First-principles data

Calculations on Sn-doped GaN (P63mc, 2.78% of N sites substituted, 1.2×10²¹ cm⁻³) (periodic array of neutral dopants, at the undoped r2SCAN lattice, no spin-orbit coupling) with LAK on r2SCAN geometries (remark: not checked against measurements) yield a fraction of the conduction band edge state on tin of 1.0 % and a CBM exchange splitting ΔEex (minority − majority) of 0.018 eV.